Simulation summary

| Compound | Space group | Functional | Specific heat at constant volume at 298 K [J g⁻¹ K⁻¹] |
|---|---|---|---|
| aluminate sodalite Al6Ca4O12S | - | r2SCAN | 0.738 |
| orthorhombic EuRbI3 | Cmcm | r2SCAN+rVV10 | 0.200 |
| monoclinic YAgC2O6 | C2/c | r2SCAN | 0.509 |
| tetragonal In2CuAgTe4 | I-4 | r2SCAN+rVV10 | 0.213 |
| Mg(H2SO4)2(HSO4)2 | P21/c | r2SCAN+rVV10 | 0.848 |
| monoclinic W3La2O12 | C2/c | r2SCAN | 0.312 |
| monoclinic CdCeNa2O4 | P2/m | r2SCAN | 0.480 |
| monoclinic ZrSe2S | P21/m | r2SCAN+rVV10 | 0.329 |
| rhombohedral La2(C3H2O6)3·6H2O | R32 | r2SCAN+rVV10 | 0.818 |
| AgSe2O5 | C2/c | r2SCAN+rVV10 | 0.447 |
| cubic SnNiTh | F-43m | r2SCAN | 0.177 |
| rhombohedral GaCdPS | R3m | r2SCAN | 0.367 |
| alpha-B2O3 | P3121 | r2SCAN | 0.886 |
| triclinic In2Rb4S5 | P-1 | r2SCAN+rVV10 | 0.355 |
| RbVOF3 | Pbam | r2SCAN+U | 0.592 |
| ZnMoO4 | P2/c | r2SCAN | 0.496 |